DFT results

Task: estimate the HSE06 result for rhombohedral ordered Sc<sub>0.2</sub>In<sub>0.6</sub>Ga<sub>0.2</sub>N (space group R3m).
Answer: computed minimum direct band gap 1.414 eV

Q: What does HISS give for Ag2 Ge1 S2 Te2 Zn1 (space group Fmm2)?
A: The computed minimum direct band gap is 0.768 eV and the directionally averaged hole effective mass (harmonic mean) is 0.459 mₑ.

Task: estimate the DD-PBE0 result for tetragonal MgBeGe<sub>2</sub>P<sub>4</sub> (space group I-4).
Answer: computed minimum direct band gap 1.915 eV

Task: estimate the PBEsol result for trigonal sodium lithium actinium phosphide (NaLi<sub>2</sub>AcP<sub>2</sub>) (space group P-3m1) (-4.5% biaxial strain in the (0001) plane, other dimensions held).
Answer: computed minimum direct band gap 0.886 eV

Q: What does r²SCAN+SOC give for ScGeSbTe4 (space group R3m) (+3% biaxial strain in the (0001) plane, other dimensions held) (remark: doubtful: the gap is so narrow that the bands may be crossed or inverted)?
A: The computed minimum direct band gap is 0.035 eV.

Task: estimate the HSE06 result for trigonal MgZn<sub>5</sub>S<sub>3</sub>Se<sub>3</sub> (space group P3m1).
Answer: computed minimum direct band gap 2.738 eV

Task: estimate the HSE06+D3 result for trigonal lead cadmium iodide (Pb<sub>2</sub>CdI<sub>6</sub>) (space group P-31m).
Answer: computed minimum direct band gap 3.305 eV

Task: estimate the HSE06 result for 2H-SiC (space group P6<sub>3</sub>mc) (-4.5% uniaxial strain along [0001], other dimensions held).
Answer: computed minimum direct band gap 4.822 eV
Experiment gives unstrained SiC (cubic, F-43m) a smallest direct gap of 6.0 eV (300 K).

Task: estimate the PBE0 result for tetragonal Zn<sub>2</sub>SiO<sub>4</sub> (space group I-42m) (+1% uniaxial strain along [001], other dimensions held).
Answer: computed minimum direct band gap 5.831 eV
Experimentally, unstrained Zn2SiO4 (willemite, R-3) has a band gap of 5.4 eV.

Task: estimate the HSE06 result for trigonal GaAl<sub>2</sub>BAs<sub>4</sub> (space group P3m1).
Answer: computed minimum direct band gap 0.709 eV

Task: estimate the HSE06 result for chalcopyrite CuGaS2 (space group I-42d) (-3% uniaxial strain along [110], other dimensions held).
Answer: computed minimum direct band gap 2.279 eV, energy relative to the unstrained structure 7.641 meV atom⁻¹ and applied uniaxial stress (σ > 0 for tension) -4.377 GPa
Experiment gives unstrained CuGaS2 (chalcopyrite, I-42d) a band gap of 2.38 eV (298 K).

Task: estimate the HSE06 result for tetragonal Rb<sub>2</sub>AsCl<sub>5</sub> (space group I4mm) (on the lattice of Rb2AsBr5).
Answer: computed minimum direct band gap 4.411 eV

Q: What does HSE06 give for rhombohedral barium bismuth zirconium oxide (BaBi<sub>2</sub>ZrO<sub>6</sub>) (space group R-3)?
A: The computed minimum direct band gap is 4.060 eV.

Task: estimate the revM11 result for tetragonal BeAl<sub>2</sub>SiN<sub>4</sub> (space group I-42m).
Answer: computed minimum direct band gap 10.22 eV

Task: estimate the HISS result for rhombohedral ordered Mg<sub>0.4</sub>Cd<sub>0.2</sub>Hg<sub>0.4</sub>Te (space group R3m).
Answer: computed minimum direct band gap 1.228 eV and directionally averaged hole effective mass (harmonic mean) 0.223 mₑ

Task: estimate the LC-ωPBE result for rhombohedral silver gold sulfide (Ag<sub>3</sub>AuS<sub>2</sub>) (space group R-3m).
Answer: computed minimum direct band gap 7.114 eV